With transition-state theory on r²SCAN+rVV10 (no better than guessing on published processes), we obtain for the initial uptake of tetrakis(dimethylamido)hafnium after the inhibitor bis(dimethylamino)dimethylsilane (100 Pa; a full layer wherever it stays) on amorphous WO3 slab model of tungsten native oxide with 4.1 OH/nm² relative to an amorphous HfO2 slab with 6.7 OH/nm² (precursor at 10 Pa) (remark: this method missed its lab check on sticking probabilities; first steps on ideal surfaces, not a film's selectivity; one patch of a glass that a learned potential made; the limits are for a further step that takes 1 s or no time; this approach missed its lab check on selectivity; uptake on HfO2 is rough; uptake on oxidised W is rough) a lower limit of log10 of the uptake rate on oxidised W over that on HfO2 (150 °C) of -8.4, a lower limit of log10 of the uptake rate on oxidised W over that on HfO2 (250 °C) of -6.5, a lower limit of log10 of the uptake rate on oxidised W over that on HfO2 (350 °C) of -5.1, a upper limit of log10 of the uptake rate on oxidised W over that on HfO2 (150 °C) of -3.2, a upper limit of log10 of the uptake rate on oxidised W over that on HfO2 (250 °C) of -2.2 and a upper limit of log10 of the uptake rate on oxidised W over that on HfO2 (350 °C) of -1.5.